| compound | space group | method | relative excess of N(E) just below E_F over N(E) just above [%] | lesser of the two DOS values on either side of the Fermi level [per eV per atom] |
|---|---|---|---|---|
| Ru2ScSi2 | I4/mmm | r2SCAN | 17 | 0.40 |
| L12 Pd3Sn | - | r2SCAN | 83 | 0.07 |
| W4CrSi3 | I4/mcm | r2SCAN | 5 | 0.44 |
| Mg3ScSi8W6 | P1 | r2SCAN | -41 | 0.20 |
| Ni2ScSi2 | I4/mmm | r2SCAN | 25 | 0.50 |
| Ca3YW6Si8 | P1 | r2SCAN | -32 | 0.22 |